DFT results

[r2SCAN+U shifted to the HSE06 gap] Fr2AgCoF6 (Immm): direct-transition absorption onset at α = 1 × 10⁴ cm⁻¹ = 2.89 eV, calculated blueshift of the absorption onset from the bandgap = 0.03 eV, direct-transition absorption onset at α = 10 × 10⁴ cm⁻¹ = 2.95 eV, coefficient of direct absorption for 589 nm light = 0.00 per μm, limiting efficiency of a 0.5-micrometre-thick solar cell based on the direct absorption spectrum = 5.3 %
[r2SCAN+rVV10 shifted to the HSE06 gap] C17H16ClNO2 (P-1, #2): direct-transition absorption onset at α = 1 × 10⁴ cm⁻¹ = 3.67 eV, calculated blueshift of the absorption onset from the bandgap = 0.04 eV, direct-transition absorption onset at α = 10 × 10⁴ cm⁻¹ = 3.92 eV, coefficient of direct absorption for 589 nm light = 0.00 per μm, limiting efficiency of a 0.5-micrometre-thick solar cell based on the direct absorption spectrum = 0.6 %
[r2SCAN shifted to the HSE06 gap] ScNb(PO4)2(SO4) (Cc, #9): direct-transition absorption onset at α = 1 × 10⁴ cm⁻¹ = 4.39 eV, calculated blueshift of the absorption onset from the bandgap = 0.25 eV, direct-transition absorption onset at α = 10 × 10⁴ cm⁻¹ = 4.58 eV, coefficient of direct absorption for 589 nm light = 0.00 per μm, limiting efficiency of a 0.5-micrometre-thick solar cell based on the direct absorption spectrum = 0.0 %
[r2SCAN+U shifted to the HSE06 gap] LaBi4Fe5O15 (P1): direct-transition absorption onset at α = 1 × 10⁴ cm⁻¹ = 3.47 eV, calculated blueshift of the absorption onset from the bandgap = 0.16 eV, direct-transition absorption onset at α = 10 × 10⁴ cm⁻¹ = 3.65 eV, coefficient of direct absorption for 589 nm light = 0.00 per μm, limiting efficiency of a 0.5-micrometre-thick solar cell based on the direct absorption spectrum = 1.4 %